Calculations on a complex of Hf substituting for In and Hf substituting for In (HfIn–HfIn) in InGaZnO4 (P2/m) (Ga and Zn ordered in rows, charge +2, on the In site with 6 O at 2.17 to 2.23 Å, atom: O with 2 Ga at 1.86 to 2.05 Å and 2 Zn at 2.04 Å, 5.0 Å from the defect) with r2SCAN ΔSCF (remark: such values missed their lab check) yield a ΔEB(O 1s) relative to the same site in the perfect lattice of 0.93 eV, an O 1s binding energy minus its site-averaged value in the defect-free lattice of 1.00 eV, an O 1s BE shift due to initial-state effects, relative to the same lattice site in the pristine bulk of 0.96 eV and a screening contribution to the O 1s binding-energy shift with respect to the corresponding site in the pristine crystal of -0.03 eV.
With HSE06, we obtain for a complex of Al substituting for Si and Ge substituting for Si (AlSi–GeSi) in α-quartz SiO2 (P3221) (charge 0, spin 1/2, about C1 symmetry, nucleus: Ge with 4 O at 1.71 to 1.80 Å, part of the defect, 1.8 Å from the atom with the most spin) (remark: HSE06, which gave the structure, may spread the hole too far; the isotropic part lacks core polarization) an a_iso(⁷³Ge) of 15.7 MHz and a ⁷³Ge dipolar hyperfine constant T (A∥ = a_iso + 2T) of 0.32 MHz.
Calculations on a surface O atom (bonded to H and 2 Hf; level with the surface's top heavy atom; one of 4 alike) of hydroxylated m-HfO2(001) at a bridging OH coverage of 7.6 nm⁻² with r2SCAN on r2SCAN+rVV10 geometries yield a Bader charge on O in the ground state of -1.31 e and an atoms-in-molecules (AIM) charge on O with the core vacancy present and its charge counted of -0.80 e.
Calculations on the reaction N2H4* → NH2NH* + H* on Mo(110) precovered with 10.7 O per nm² (1.12 nm² cell) with harmonic transition-state theory on RPBE//rev-vdW-DF2 (remark: the layer has a lower arrangement that the search missed; the barrier may be too high, as the path starts above the reactants' lowest state) yield a log10(kf/s⁻¹) at 200 °C of 1.7, a log10(kf/s⁻¹) at 300 °C of 3.6 and a log10(kf/s⁻¹) at 400 °C of 4.9.
With r2SCAN+rVV10//rev-vdW-DF2, we obtain for the reaction SiH3SiH2* → SiH3* + SiH2* on Ru(0001) (remark: not checked against measurements; an adsorbate has partly split) a reaction energy for separately adsorbed reactants and products of -0.16 eV.